First-principles data

Al2Au3 (space group R-3m), neutral Al antisite on the Au site (12-fold site), Au-rich case, periodic cell with 35 atoms by HSE06 (remark: doubtful: it includes the strain energy of another functional's geometry) → E_f 0.6 eV
WLuO4 (space group P2/c) by HSE03 → calculated band-gap energy 0.0 eV
IrAsTe (space group P21/c), (010) surface, 12.3 Å film by r²SCAN → conduction band minimum below the vacuum level 4.7 eV
PdScP (space group P31m), neutral Sc antisite on the Pd site, pure-element reservoirs, 27-atom supercell by PBEsol → E_f 0.9 eV
NbTa7N6 (space group C2/m) by PBEsol → ρ 14.77 g/cm^3, ⟨dNN⟩ 2.152 Å, ∠(a, c) of the conventional cell 90.11 °, average distance d_avg from Nb to the 4 nearest atoms 2.169 Å, average distance d_avg from Ta to the 4 nearest atoms 2.169 Å
hafnium germanate (space group P21/c) by r²SCAN → ρ 8.064 g/cm^3, ⟨dNN⟩ 1.918 Å, length of lattice vector a 5.497 Å, b lattice parameter 4.632 Å, lattice parameter c 5.486 Å, ∠(a, c) of the conventional cell 111.7 °
Zn4Ag (space group C2/m), neutral Zn antisite on the Ag site, 30-site supercell by PBEsol → electronic DOS in a window of about ±0.4 eV centered on the Fermi energy 0.303 states/eV per atom
Ti2Hf3C2N3 (space group R-3m), neutral vacant Hf site (next to 6 N), 40-site supercell by r²SCAN → electronic DOS in a window of about ±0.4 eV centered on the Fermi energy 0.240 states/eV per atom
NiSrSi2(10-10) (space group R-3m), slab thickness = 6.7 Å by PBEsol → specific surface energy 1.4 J/m^2
Nb2Zr4C3N3 (space group C2/m), W incorporated on the Zr sublattice, 1 out of 12 by vdW-DF3-opt1 → electronic DOS in a window of about ±0.4 eV centered on the Fermi energy 0.285 states/eV per atom
NiUSb2 (space group P4/nmm) by MACE-MPA-0 (machine-learned potential) → volume per atom 22 Å³ per atom
Pb2SrTe3 (space group P-3m1), neutral vacant Te site (next to 6 Pb), 24-site supercell by r2SCANh → calculated largest gap near EF 1.366 eV, calculated HOMO-LUMO gap 1.366 eV
Au2Cu7Ti (space group C2/m) by LDA (remark: doubtful: it includes the strain energy of another functional's geometry) → E_form 0.0 eV per atom
Bi2PbPo4 (space group R-3m), atomically thin sheet, 2L by SCAN+rVV10 → conduction band minimum below the vacuum level 4.7 eV
W2NbTa (space group P4/mmm), Zr incorporated on the Nb sublattice, 1 out of 8 by r2SCAN+SOC → electronic DOS in a window of about ±0.4 eV centered on the Fermi energy 0.798 states/eV per atom
TiWO4, slab model of the (110) surface, ~7 Å slab cut parallel to {100} of the tetragonal parent structure, with Se occupying the outermost O sites by WC → conduction band minimum below the vacuum level 5.1 eV
CaFePN (space group P4/nmm) by MACE-MPA-0 (machine-learned potential) → C44 80.60 GPa, Poisson's ratio (Hill) 0.273, polycrystalline longitudinal sound velocity 7.639 km/s, polycrystalline transverse sound velocity 4.271 km/s, Debye temperature from elastic constants 599.8 K
Au4GeSb3 (space group Pm-3m), neutral vacant Au site (next to 6 Sb), 32-site supercell by HSE03 → electronic DOS in a window of about ±0.4 eV centered on the Fermi energy 0.402 states/eV per atom
IrCaP(001) (space group P213), slab thickness = 6.1 Å by HSE12s → electronic DOS in a window of about ±0.2 eV centered on the Fermi energy 0.469 states/eV per atom
Sn6Cu3AuCo2 (space group P312), Fe incorporated on the Co sublattice (next to 2 Cu and 6 Sn), 1 out of 6 by LDA → electronic DOS in a window of about ±0.4 eV centered on the Fermi energy 0.555 states/eV per atom, spin polarization P close to the Fermi level -3.36 %, net spin magnetization integrated over the cell 0.483 μ_B, highest spin moment of any atom 0.505 μ_B
Al2CaSe4(100) (space group I422), slab thickness = 3.7 Å by r²SCAN → conduction band minimum below the vacuum level 2.8 eV
barium hexafluorotitanate, slab model of the (11-20) surface, approximately 7 Å thick, with Br on the outermost F sites by HSE06 → valence band maximum below the vacuum level 8.0 eV
wurtzite InN (space group P63mc), Li substituting for In, 1 in 18 by r²SCAN → ΔE_sub 3.0 eV
AlPd7Ge2 (space group I4/mmm), neutral Al antisite on the Ge site, 30-site supercell by r2SCAN+D3(BJ) → electronic DOS in a window of about ±0.4 eV centered on the Fermi energy 0.268 states/eV per atom